| Formula | Symmetry | Functional | net magnetization [Bohr magnetons per atom] |
|---|---|---|---|
| Sc5As3 | P6_3/mcm | r2SCAN | 0.0 |
| Ba5NiAu | C2/c | r2SCAN | 0.1 |
| RbNiPuS3 | Cmcm | r2SCAN | 0.5 |
| Ba4MnSn3O12 | Im-3m | r2SCAN+U | 0.1 |
| La3CoIn | P1 | r2SCAN | 0.0 |
| Eu3AsSe2 | Immm | r2SCAN+rVV10 | 3.3 |
| K4Ac3PaSe8 | R-3m | r2SCAN+rVV10 | 0.0 |
| Sc2IrAl3 | P6_3/mmc | r2SCAN | 0.0 |
| Mo2CoIr | Pmm2 | r2SCAN | 0.0 |
| NaPbPdF6 | P4_2nm | r2SCAN | 0.1 |
| CaMnF5 | P2_1/c | r2SCAN+U | 0.0 |
| V2Mn3Ru3 | R3m | r2SCAN | 0.9 |
| Fe3Rh2Ir3 | Pmmm | r2SCAN | 0.4 |
| Mn4Cu2Ga2N | P4/mmm | r2SCAN | 0.0 |
| NaBa4U3O12 | Im-3m | r2SCAN+U | 0.0 |
| K3Na3CoF8 | R-3m | r2SCAN+U | 0.2 |